Rh5GaSn2 (Pbam)
functional: r2SCAN
real dielectric function ε_1(633 nm): -5.2
ε_2 at 633 nm: 27

Cu₂InBSe₄ (I4̄)
functional: r²SCAN shifted to the HSE06 gap
refractive index perpendicular to the c axis at 589 nm: 3.24
real part of the refractive index for E ∥ c at 589 nm: 3.29

KMnFeCl₆ (P312)
functional: HSE06
largest absolute integrated magnetization in any Mn atomic sphere: 4.48 μ_B
largest absolute integrated magnetization in any Fe atomic sphere: 4.12 μ_B

TlCu₂O₄ (C2/c)
functional: HSE06
theoretical E_g^dir: 1.78 eV
theoretical energy gap including spin-orbit interaction: 1.59 eV

Sc₃Co₂Si₇ (Cmmm)
functional: r2SCAN
real dielectric function ε_1(633 nm): 1.6
ε_2 at 633 nm: 27

C12H12Br4CuN2 (P-1)
functional: r²SCAN+rVV10
E_hull: 237 meV per atom
crystal binding energy relative to isolated atoms: 4.60 eV per atom
volumetric mass density: 2.49 g cm⁻³

La₂Mg₃Co₂Al (Cm)
functional: r2SCAN
remark: metallic, and in good metals electrons carry most of the heat
Pugh's ratio B/G: 1.77
longitudinal sound velocity: 4.37 km s⁻¹
shear-wave speed c_s: 2.48 km s⁻¹
average sound velocity: 2.76 km s⁻¹
T_D: 297 K
κ_min: 0.68 W m⁻¹ K⁻¹

NaLi₃SiO₄ (I4₁/a)
functional: r²SCAN shifted to the HSE06 gap
refractive index perpendicular to the c axis at 589 nm: 1.58
real part of the refractive index for E ∥ c at 589 nm: 1.57

GdIr2B2 (Fddd)
functional: r2SCAN
σ_abs/V for a small spherical nanoparticle in water at λ = 400–700 nm: 12 μm²/μm³
σ_abs/V for a small spherical nanoparticle in water at λ = 700–1350 nm: 9.4 μm²/μm³

Mg₃Au₄In₄ (Immm)
functional: r2SCAN
average QTAIM charge of Mg: 1.59 e
average QTAIM charge of Au: -1.52 e
average QTAIM charge of In: 0.33 e

Mg₆NiIn₂ (P6̄2m)
functional: r2SCAN
average QTAIM charge of Mg: 1.42 e
average QTAIM charge of Ni: -3.91 e
average QTAIM charge of In: -2.31 e

Sr₂NiPt₄Sn₃ (P4̄m2)
functional: r2SCAN
volume scaling exponent of the magnetic moment: 2.05
bulk modulus B: 93.9 GPa

V₁₆SiC₄ (C2/m)
functional: r2SCAN
interband contribution to ε_2 at 3 eV: 20
interband contribution to ε_2 at 5 eV: 9.7

La₃NiSn₂ (Pnma)
functional: r2SCAN
magnetization: 0.062 T
spin polarization ratio at the Fermi level: 53 %

Ba3Ca (P2/m)
functional: r2SCAN
⟨V_Bader⟩(Ba): 56.6 Å³
⟨V_Bader⟩(Ca): 65.9 Å³

Sc₃Ni₂PdSn₃ (P6̄2m)
functional: r2SCAN
average QTAIM charge of Sc: 1.54 e
average QTAIM charge of Ni: -1.14 e
average QTAIM charge of Pd: -1.15 e
average QTAIM charge of Sn: -0.40 e

La₂NiRh₃Sn₄ (P4̄m2)
functional: r2SCAN
shortest Rh–Sn bond length: 2.59 Å
shortest Ni–Sn bond length: 2.60 Å
shortest La–Ni bond length: 3.39 Å

Pt₂AuAl (P4/mmm)
functional: r2SCAN
width of the photon-energy range with hyperbolic dispersion: 0.00 eV
mean imaginary dielectric constant ε₂ due to interband transitions at wavelengths of 800 to 2500 nm: 22

La₃O₄Te (P4/mmm)
functional: r2SCAN
real dielectric function ε_1(633 nm): 1.5
ε_2 at 633 nm: 0.68

PdRhF₆ (R3̄)
functional: HSE06
theoretical band gap: 1.48 eV

TlCuScF₆ (C2)
functional: r²SCAN shifted to the HSE06 gap
refractive index n (λ → ∞): 1.52
electronic contribution to the dielectric constant: 2.30
refractive index at 589 nm: 1.53
long-wavelength Δn: 0.040
birefringence at 589 nm: 0.043
reciprocal dispersive power: 57

SrGe₂O₅ (P1̄)
functional: r2SCAN
effective hole mass along a direction tilted 9° from the c axis: 2.1 m₀
hole effective mass at 19° from the normal to the bc plane: 3.4 m₀
effective mass of holes at 29° to the b-axis: 11 m₀

Ca2Ge2Bi (Cmmm)
functional: r²SCAN+rVV10
reflectivity for light of wavelength 450 nm: 48 %
reflectivity for light of wavelength 550 nm: 40 %
reflectivity for light of wavelength 633 nm: 36 %
reflectivity for light of wavelength 650 nm: 35 %

V3WTe7Se (R3m)
functional: r²SCAN+rVV10
shortest V–Se bond length: 2.51 Å
shortest V–Te bond length: 2.70 Å
shortest W–Te bond length: 2.73 Å